Calculated properties

[the study of a defect in DD-RSH-CAM (with r²SCAN's lattice and size correction)] sulvanite-type Cu3TaS4 (space group No. 215), substitutional phosphorus impurity at the sulfur site: donor ionisation energy E_C − E_D calculated with DD-RSH-CAM = 3.32 eV, DD-RSH-CAM acceptor ionisation energy of the defect, measured from the valence band edge = 1.31 eV, depth of the deepest CTL from the closest band edge (DD-RSH-CAM functional) = 1.31 eV
[the study of a defect in DD-RSH-CAM (with r²SCAN's lattice and size correction)] ZnBe3Te4 (space group No. 215), interstitial hydrogen atom: donor ionisation energy E_C − E_D calculated with DD-RSH-CAM = 2.04 eV, DD-RSH-CAM acceptor ionisation energy of the defect, measured from the valence band edge = 0.96 eV, depth of the deepest CTL from the closest band edge (DD-RSH-CAM functional) = 0.96 eV, DD-RSH-CAM defect formation energy of the +1 hydrogen interstitial at the valence band edge (relative to gaseous H2) = 1.28 eV